{"formula": "NbW4Mo", "sg": "C2/m", "case": "uniaxial strain ∥ [010]: -3%", "xc": "hybrid DFT (HSE06)", "V/N [Å³/atom]": 15.8}